Simulation summary

| compound | symmetry | system | theory | ionization energy [eV] |
|---|---|---|---|---|
| tetragonal Cd2SeTe(110) slab | I-42d, #122 | 8.9 Å film | DFT (PBEsol) | 5.50 |
| tetragonal Sn2Pb3SeTe4(110) slab | I4/mmm, #139 | 12.6 Å film | r2SCAN meta-GGA | 4.29 |
| hexagonal SnZnBa(11-20) slab | P6_3/mmc, #194 | 9.3 Å film | r²SCAN+SOC | 3.18 |
| Cd4HgSe5 | R3m | (11-20) surface, 6.5 Å film | HSE06 hybrid DFT | 6.09 |
| tetragonal BiOCl | P4/nmm | sheet, 2 layers | PBE0@PBE | 8.52 |
| Sn2PtSe6 | R-3 | sheet, 1 layer | DFT-LDA | 6.19 |
| monoclinic HgCd4S3Te2(010) slab | Cm, #8 | 4.3 Å film | r2SCAN meta-GGA | 5.85 |
| monoclinic KCN(010) slab | Cc, #9 | 10.9 Å film | DFT (PBEsol) | 5.95 |
| Ge2PtS2Te2 | - | sheet | HISS | 6.56 |
| orthorhombic Zn3Sr2O5(010) slab | Immm, #71 | 8.4 Å film | HSE12s | 5.41 |
| Hf2Zr3S7Se3 | Cm | sheet, 1 layer | r²SCAN+rVV10 | 6.29 |
| Sc2Zr2O7 | C2/m | (010) surface, 4.4 Å film | DFT-LDA | 6.31 |
| SiBiTe3 | - | neutral point defect V_Te in a sheet, 30-atom cell | HSE06 hybrid DFT | 5.57 |
| RbMgBi | P4/nmm | (100) surface, 4.9 Å film | HSE06 hybrid DFT | 3.08 |
| stannite HgCu2GeS4(100) slab | - | 5.5 Å film | DFT (PBEsol) | 5.60 |
| tetragonal MgRb2Cl2I2(100) slab | I4/mmm, #139 | 5.1 Å film | HSE06 hybrid DFT | 6.39 |
| tetragonal NaBTiO4(100) slab | I-4, #82 | 12.3 Å film | HSE06 hybrid DFT | 5.99 |
| Pb4SnSTe4 | Cm | (010) surface, 4.6 Å film | DFT (PBEsol) | 4.73 |
| trigonal Zn2CaBaGe2(11-20) slab | P-3m1, #164 | 8.7 Å film | DFT (PBEsol) | 2.89 |
| AlB2N3 | P63/mcm | sheet, 5 layers | DFT-LDA | 5.60 |
| rhombohedral BSe | R3m, #160 | isolated sheet, 2 layers | r2SCAN meta-GGA | 5.63 |
| monoclinic InSrClBr2(010) slab | P2_1/m, #11 | 7.1 Å film | r2SCAN meta-GGA | 5.66 |
| rhombohedral CuGeAsS(11-20) slab | R3m, #160 | 9.6 Å film | DFT-LDA | 5.02 |
| NaGaAs | C2/m | (001) surface, 21.3 Å film | vdW-DF-C09 | 2.60 |